* rutile SnO2 (space group P42/mnm), Ir on Sn's site, charge +2, spin 1/2, about D2h symmetry, nucleus: Sn with 6 O at 2.05 to 2.12 Å, 3.22 Å from the atom with the most spin, mean of 2 alike: HSE06 (remark: the isotropic part lacks core polarization) Fermi contact term of the ¹¹⁹Sn hyperfine interaction 92.6 MHz, ¹¹⁹Sn dipolar hyperfine coupling T (A∥ = a_iso + 2T) -1.10 MHz